Calculated properties

Within GGA-PBEsol, a (11-20)-oriented surface of K2AgCoH6 [P-3m1, #164] (8.4 Å thin film) is found to have an ionization energy of 3.56 eV.
Within rSCAN, a (010)-oriented surface of Pb3SeTe2 [Pmmn, #59] (9.5 Å thin film) is found to have an ionization energy of 4.72 eV.
Within GGA-PBEsol, a (101)-oriented surface of scheelite CaWO4 (9.5 Å thin film) is found to have an ionization energy of 6.14 eV.
Within GGA-PBEsol, the (010) surface of KTlCdSnTe4 [I222] (16.8 Å film) is found to have an ionization energy of 5.51 eV.
S_Se (6-fold site) in a sheet of Bi2Se2Te (1-in-14 replacement) was studied in DFT-LDA (remark: doubtful), where its ionization energy equals 5.68 eV.
A nanosheet of CaMnCl6 was studied in HISS, where its ionization energy equals 9.30 eV.
Within HSE12, a (100)-oriented surface of SrSeO3 [P21/m, #11] (8.4 Å thin film) is found to have an ionization energy of 6.38 eV.
Within DFT-LDA, a (100)-oriented surface of BaSO4 [Pnma, #62] (8.8 Å thin film) is found to have an ionization energy of 6.24 eV.